Simulation summary

compound	space group	system	functional	total spin magnetic moment of the cell [μ_B]	largest atomic spin magnetic moment [μ_B]
wurtzite MgTe	P63mc	Ru substituting for Mg, 1 in 18	DFT (PBEsol)	2	1.185